We ran DFT-r2SCAN on CrRh5As (space group P4/mmm) and found that its highest spin moment in any atom-centred sphere is 2.39 μB.
When Ba2NbMoN5 (space group Cmc21) is calculated with DFT-r2SCAN, the average Ba Bader charge is 1.48 e, the average Nb Bader charge is 2.26 e, the average Mo Bader charge is 2.14 e and the average N Bader charge is -1.47 e.